* Ba6GaSb2 (space group P-62m): r2SCAN+rVV10 states at Fermi level with spin-orbit coupling 0.61 per eV per atom
* GaCr2V2S8 (space group Imm2): r2SCAN site moments (Cr) 2.70 μB, site moments (V) 1.52 μB
* La(SeO3)Cl (space group Pnma): r2SCAN mean electron effective mass 5.60 m_e
* ZrAl (space group P4/mmm): r2SCAN nearest neighbours (Zr–Al) 2.99 Å
* Sm2Cr2C3 (space group C2/m): r2SCAN bulk modulus 145 GPa
* C10H8F3NO3S (space group P21): HSE06 theoretical least direct gap 5.40 eV, theoretical band gap with spin-orbit coupling 5.33 eV
* Pd8B2Sb (space group C2/m): r2SCAN volume 14.0 Å³/atom
* Cs2GeOSeS (space group C2/m): HSE06 theoretical least direct gap 3.61 eV, theoretical band gap with spin-orbit coupling 3.60 eV
* CaSnO3 (space group R-3): r2SCAN elastic constant (C11) 254 GPa, elastic constant (C12) 128 GPa, elastic constant (C13) 81.3 GPa, elastic constant (C33) 184 GPa, elastic constant (C44) 60.4 GPa, elastic constant (C14) 6.3 GPa
* RbAl3P6O20 (space group C2221): r2SCAN electrons per atom (filled shells, O 2p) 5.1, band centre from the valence band top (filled shells, O 2p) -2.96 eV
* Sc6PtTe2 (space group P-62m): r2SCAN log moment slope with log volume 1.75, hydrostatic bulk modulus 79.8 GPa
* VMoP (space group Pnma): r2SCAN mean Bader basin volume (V) 9.7 Å³, mean Bader basin volume (Mo) 14.4 Å³, mean Bader basin volume (P) 15.5 Å³
* MnPuO4(OH)2 (space group Cm): r2SCAN shifted to the HSE06 gap theoretical onset above band gap 0.16 eV, onset of direct absorption at 10 per μm 2.64 eV, direct absorption at 589 nm 4.2 per μm, efficiency of an ideal solar cell 0.5 μm thick by direct absorption 21.8 %
* Zn3Al5 (space group P4/mmm): r2SCAN states at the Fermi level per eV per atom of its element (Zn 3d) 0.010, states at the Fermi level per eV per atom of its element (Al 3p) 0.26
* Sr2RhSbO6 (space group P21/c): r2SCAN elastic constant (C11) 255 GPa, elastic constant (C12) 134 GPa, elastic constant (C13) 127 GPa, elastic constant (C22) 250 GPa, elastic constant (C23) 91.9 GPa, elastic constant (C33) 287 GPa
* Cs3ZnMn2Cl9 (space group R3m): r2SCAN+U+rVV10 electron mass (in the ab plane) 0.62 m_e, electron mass (along c) 1.9 m_e
* LaAg5F8 (space group I-4m2): HSE06 theoretical least direct gap 2.90 eV, theoretical band gap with spin-orbit coupling 2.62 eV
* Ca6NpO8 (space group Fm-3m): r2SCAN+U theoretical least direct gap 2.41 eV, theoretical band gap with spin-orbit coupling 2.14 eV
* CaCu4S3 (space group Cmcm): r2SCAN hole mass (along a) 0.23 m_e, hole mass (along c) 1.9 m_e, hole mass (along b) 3.2 m_e
* Bi2CuF12 (space group P-1): r2SCAN+rVV10 magnetisation 0.059 T
* YZr9O20 (space group P1): r2SCAN mean Bader basin volume (Y) 11.6 Å³, mean Bader basin volume (Zr) 10.0 Å³, mean Bader basin volume (O) 12.3 Å³
* Hf3B2Bi (space group P63/mmc): r2SCAN mean Bader basin volume (Hf) 13.9 Å³, mean Bader basin volume (B) 16.6 Å³, mean Bader basin volume (Bi) 30.5 Å³
* C2H7O8P2Yb (space group P-1): r2SCAN+rVV10 shear modulus 19.9 GPa, Young's modulus 50.7 GPa, Poisson ratio 0.27, density 3.29 g/cm³, hydrostatic bulk modulus 29.0 GPa, universal anisotropy index 3.2
* Mn12O17F7 (space group P1): HSE06 sizes of the largest moments within atomic spheres (Mn) 3.55 μB, sizes of the largest moments within atomic spheres (O) 0.13 μB